Simulation summary

gas-phase dissociation Si(OMe)3(acac) → Si(OMe)3 + acac, acac: acetylacetonato / B2GP-PLYP-D3(BJ)//ωB97X-D3(BJ) (remark: not checked against measurements) / bond dissociation energy (BDE) at 0 K 4.44 eV